DFT results

B$_{4}$SbP$_{3}$ [P$\bar{4}$3m] was studied in DFT (r2SCAN), where its enthalpy of mixing ΔH$_{mix}$ from the F$\bar{4}$3m end members BSb and BP equals 124.3 meV/atom. A neutral vacancy on the Pt sublattice in Ni$_{9}$Pt$_{2}$Mn [P2/m] (periodic cell with 24 atoms) was studied in DFT (PBEsol), where its mean outward relaxation of the nearest neighbours around the defect equals -0.057 Å and its max. displacement of host atoms equals 0.074 Å. LaAu$_{3}$SiAl [P2/m] was studied in DFT (PBE), where its mean atomic volume equals 20.1 Å3/atom. Within vdW-DF-cx, MoTiTe$_{4}$ [Pmn2$_{1}$] (remark: doubtful: it includes the strain energy of another functional's geometry) is found to have an enthalpy of formation of -0.37 eV per atom. Within DFT (PBE), the (010) surface of Ti2SiGe [C2/m] (3.6 Å film) is found to have an electronic density of states near the Fermi level (within about 0.2 eV) of 1.134 states/eV per atom. Sn3Ge4Si3 [Cm] was studied in DFT (PBEsol), where its lattice constant a equals 7.190 Å, its lattice constant b equals 4.154 Å, its length of lattice vector c equals 17.14 Å, its mass per unit volume equals 4.789 g/cm³, its average nearest-neighbor distance equals 2.503 Å and its mean nearest-neighbour (NN) distance of silicon for a coordination number of 4 equals 2.539 Å. Within DFT (r2SCAN), Al$_{2}$CoIr(110) [Fm$\bar{3}$m] (film 4.1 angstroms in thickness) is found to have a calculated VBM–CBM gap of 0.00 eV. MoGe2 [Pnma] was studied in DFT (PBE), where its electronic density of states near the Fermi level (within about 0.4 eV) equals 0.137 states/eV per atom.